Computed values

formula	space group	case	functional	result
gallium aluminum arsenide GaAl2As3	Imm2	-	DFT-PBE	formation energy -0.4 eV per atom
indium gallium aluminum arsenide InGaAlAs3	P3m1	(11-20) slab, 8.3 Å film	DFT-HSE06	theoretical band gap 1.8 eV